Computed values

Crystal & Symmetry & Case & Theory & Result \\
\hline
Au3GaSn & P21/m, monoclinic & - & r2SCAN+SOC & density of states within about 0.2 eV of the Fermi level 0.333 states/eV per atom \\
C3Hf5Sn2 & C2/m, monoclinic & V_Hf (q = 0) defect (site 3 of 3), simulation box of 30 atoms & DFT-r2SCAN & mean outward shift of the defect site's first shell of neighbours 0.141 Å; largest shift of a host atom 0.144 Å \\